Computed values

| compound | symmetry | measured | functional | result |
|---|---|---|---|---|
| BaYNb6Cl18 | R3 | - | DFT-r2SCAN | net magnetization 0.04 μB/atom |
| HfPtAl5 | P4/mmm | - | DFT-r2SCAN | hyperbolic bandwidth 0.00 eV; average imaginary part of the interband relative permittivity (800–2500 nm) 28 |
| Li3Np2TiS6 | C2/m | - | DFT-r2SCAN | n-type DOS effective mass 1.7 mₑ; conduction-band effective DOS at 300 K 5.5e+19 cm^-3; ΔE to next CB (same spin) 0.19 eV; hole effective mass 3.2 mₑ; DOS effective mass m*_DOS (holes) 5.5 mₑ; effective density of states in the valence band at 300 K 3.2e+20 cm^-3 |
| Cu2RhTe4 | Imma | - | DFT-r2SCAN | formation enthalpy -0.19 eV/atom |
| Gd2OS2 | P21/c | - | DFT-HSE06 | calculated smallest direct gap 3.55 eV |
| ordered Cs0.5Li0.5AgCl2 | I-42m | - | r²SCAN+rVV10 | energy spacing of the two uppermost valence bands 0.72 eV |
| Sr2Mg(BO3)2 | C2/m | - | r²SCAN shifted to the HSE06 gap | long-wavelength index of refraction 1.71; ion-clamped dielectric constant 2.94; refractive index at 589 nm 1.73; long-wavelength Δn 0.075; birefringence at 589 nm 0.078; Abbe number 68 |
| wurtzite-stannite Ag2HgSnS4 | - | - | r²SCAN+rVV10 | main component Vzz of the EFG tensor at Ag 3.43 ×10²¹ V/m²; EFG asymmetry parameter η at the Ag site 0.93; main component Vzz of the EFG tensor at Sn 1.36 ×10²¹ V/m²; EFG asymmetry parameter η at the Sn site 0.51 |
| Ag3ZnGa2 | Pmmn | - | DFT-r2SCAN | formation enthalpy 0.01 eV/atom |
| YPd7As2 | I4/mmm | - | DFT-r2SCAN | real part of the dielectric function at 633 nm 3.9; ε2 at 633 nm 25 |
| Cs5OsO6 | C2/m | - | DFT-r2SCAN | effective mass of electrons 3.10 mₑ |
| CuGaAlO4 | P4122 | CuGaAlO4 (phase not stated): band gap 1.87 eV | DFT-HSE06 | calculated band gap Eg 3.83 eV |